Simulation summary

Q: What does r²SCAN give for WMoGe2Si2 [P4/mmm]?
A: The DOS within ~0.2 eV of E_F is 0.099 states/eV per atom, the VRH shear modulus G is 177.2 GPa, the VRH-averaged elastic modulus E is 412.0 GPa, the elastic constant C11 is 393.0 GPa, the elastic constant C12 is 110.9 GPa and the elastic constant C13 is 89.60 GPa.

Task: estimate the r²SCAN result for TiWC [P3m1].
Answer: DOS within ~0.2 eV of E_F 0.243 states/eV per atom, ⟨v_F⟩ 2.362 10⁵ m/s, VRH shear modulus G 133.5 GPa, VRH-averaged elastic modulus E 341.4 GPa, elastic constant C11 471.8 GPa and elastic constant C12 174.9 GPa

Q: What does GGA-PBE give for Hf2Pd [#139] (fixed Hf2Cu cell)?
A: The DOS within ~0.2 eV of E_F is 0.735 states/eV per atom and the ⟨v_F⟩ is 3.994 10⁵ m/s.

Task: estimate the GGA-PBEsol result for MoTiC2 [P-3m1].
Answer: DOS within ~0.2 eV of E_F 0.508 states/eV per atom, ⟨v_F⟩ 3.060 10⁵ m/s, orientationally averaged unscreened plasma frequency 4.008 eV, basal-plane Drude plasma energy ħω_p 4.189 eV, Drude ħω_p (c-axis component) 3.616 eV and mean ρ_0 × λ over crystal directions 11.41 10⁻¹⁶ Ω m²

Task: estimate the GGA-PBEsol result for gamma TiAl.
Answer: DOS within ~0.2 eV of E_F 0.901 states/eV per atom, ⟨v_F⟩ 3.712 10⁵ m/s, VRH shear modulus G 70.82 GPa, VRH-averaged elastic modulus E 177.6 GPa, elastic constant C11 203.7 GPa and elastic constant C12 67.15 GPa
As measured, TiAl (γ, P4/mmm) has a shear modulus of 70.1 GPa and a Young's modulus of 175 GPa.

Task: estimate the SCAN result for RuIr [#187] (fixed LiIr cell).
Answer: DOS within ~0.2 eV of E_F 0.815 states/eV per atom

Q: What does GGA-PBEsol give for Ti2NbCN2 [#107]?
A: The DOS within ~0.2 eV of E_F is 0.312 states/eV per atom, the VRH shear modulus G is 199.7 GPa, the VRH-averaged elastic modulus E is 489.6 GPa, the elastic constant C11 is 571.5 GPa, the elastic constant C12 is 228.0 GPa and the elastic constant C13 is 118.4 GPa.

Q: What does r²SCAN give for cuprostibite (Cu2Sb)?
A: The DOS within ~0.2 eV of E_F is 0.270 states/eV per atom.

Task: estimate the LDA result for fluorite-type LuH2 (external pressure of 2 GPa).
Answer: DOS within ~0.2 eV of E_F 0.190 states/eV per atom, ⟨v_F⟩ 7.150 10⁵ m/s, orientationally averaged unscreened plasma frequency 5.187 eV and mean ρ_0 × λ over crystal directions 13.36 10⁻¹⁶ Ω m²

Task: estimate the LDA result for LiCu2Ge [#225].
Answer: DOS within ~0.2 eV of E_F 0.222 states/eV per atom and ⟨v_F⟩ 11.11 10⁵ m/s

Task: estimate the GGA-PBEsol result for NbMo2Pt [#131].
Answer: DOS within ~0.2 eV of E_F 1.196 states/eV per atom, VRH shear modulus G 96.17 GPa, VRH-averaged elastic modulus E 257.4 GPa, elastic constant C11 498.6 GPa, elastic constant C12 157.6 GPa and elastic constant C13 152.0 GPa

Task: estimate the r²SCAN result for LaIrSi3 [#107].
Answer: DOS within ~0.2 eV of E_F 0.304 states/eV per atom